Q: What does r2SCAN+rVV10 give for Pca21 HfO$_2$ with Se replacing 3.12% of the anions (Hf$_{32}$O$_{62}$Se$_2$ periodic cell, no epitaxial constraint, relaxed lattice)?
A: The density ρ is 10.528 g/cm^3 and the effective polar vibrational mode frequency is 289 cm-1.